DFT results

r2SCAN gives W2Mo2BP (P21) (+1.5% uniaxial strain along [100], other dimensions held) a DOS within ~0.4 eV of EF of 0.503 states/eV per atom, a strain energy per atom of 4.601 meV/atom and a uniaxial stress σ (positive in tension) of 6.936 GPa.
PBEsol gives CuMg (Pm-3m, No. 221) (+1.5% shear strain between [001] and [110]) (remark: without LO-TO splitting) a highest Γ-point phonon frequency of 251 1/cm.